{"formula": "CsBi4Te6", "sg": "C2/m", "xc": "HSE06", "minimum first-shell distance around Bi [angstrom]": 2.965, "d_max from Bi to its first coordination shell [angstrom]": 3.565}
{"formula": "La6As2SbBi3", "sg": "C2/m, no. 12", "xc": "r2SCAN", "minimum first-shell distance around Bi [angstrom]": 3.259, "d_max from Bi to its first coordination shell [angstrom]": 3.331}
{"formula": "Ba2ZnAsBi", "sg": "P21/m", "xc": "HSE06", "minimum first-shell distance around Bi [angstrom]": 2.795, "d_max from Bi to its first coordination shell [angstrom]": 2.795}
{"formula": "parkerite-type Pd3Bi2Se2", "xc": "r2SCAN", "minimum first-shell distance around Bi [angstrom]": 2.787, "d_max from Bi to its first coordination shell [angstrom]": 3.067}